r2SCAN+D3(BJ) run on Bi1 C2 Ga1 Sc4(11-20) surface [P-6m2], d_slab = 6.7 Å finished: computed bandgap energy = 0.00 eV
DFT-PBEsol run on intermetallic Ru8PtRh3 [C2], far configuration finished: D(E) averaged from about 0.4 eV below to about 0.4 eV above EF = 1.012 states/eV per atom, pair binding energy (negative = bound) = 0.111 eV
DFT-HSE06 run on CaTiGeO5 [C2/c], V substituting for Ti, 1 in 4 (remark: doubtful) finished: computed largest Eg near the Fermi energy = 3.289 eV
DFT-PBEsol run on B8 aluminum phosphide, Sb at the P position (SbP), 1 in every 18 substituted finished: D(E) averaged from about 0.4 eV below to about 0.4 eV above EF = 0.186 states/eV per atom